Simulation summary

1. Au1 Ga2 Sn1 Sr1 (space group Imm2), 197Au Mössbauer effect: DFT-r2SCAN ΔE_Q(Au) -1.35 mm/s, principal component of the electric field gradient at the gold site -11.9 ×10²¹ V/m², gold electric field gradient (EFG) asymmetry parameter 0.64
2. Au1 Ti2 Zn6 (space group Cmmm), 197Au Mössbauer effect: DFT-r2SCAN ΔE_Q(Au) 0.81 mm/s, principal component of the electric field gradient at the gold site 7.63 ×10²¹ V/m², gold electric field gradient (EFG) asymmetry parameter 0.16
3. ordered AuBSe₀.₅S₁.₅ (space group C2), 197Au Mössbauer effect: DFT-r2SCAN ΔE_Q(Au) 3.21 mm/s, principal component of the electric field gradient at the gold site 30.2 ×10²¹ V/m², gold electric field gradient (EFG) asymmetry parameter 0.11
4. Ir2 Ta3 V3 (space group R32), 193Ir Mössbauer effect: DFT-r2SCAN ΔE_Q(Ir) 0.07 mm/s, principal component of the electric field gradient at the iridium site 0.44 ×10²¹ V/m², iridium electric field gradient (EFG) asymmetry parameter 0.00
5. Cs1 H6 Ir1 Zn1 (space group P312), 193Ir Mössbauer effect: DFT-r2SCAN ΔE_Q(Ir) 0.41 mm/s, principal component of the electric field gradient at the iridium site 2.67 ×10²¹ V/m², iridium electric field gradient (EFG) asymmetry parameter 0.00
6. Al2 Au1 Mg8 (space group Immm), 197Au Mössbauer effect: DFT-r2SCAN ΔE_Q(Au) -0.75 mm/s, principal component of the electric field gradient at the gold site -6.77 ×10²¹ V/m², gold electric field gradient (EFG) asymmetry parameter 0.51
7. Au1 Ir2 Mg6 (space group P-3m1), 197Au Mössbauer effect: DFT-r2SCAN ΔE_Q(Au) 0.27 mm/s, principal component of the electric field gradient at the gold site 2.56 ×10²¹ V/m², gold electric field gradient (EFG) asymmetry parameter 0.00
8. Au1 In2 La6 (space group P-62m), 197Au Mössbauer effect: DFT-r2SCAN ΔE_Q(Au) 3.33 mm/s, principal component of the electric field gradient at the gold site 31.4 ×10²¹ V/m², gold electric field gradient (EFG) asymmetry parameter 0.07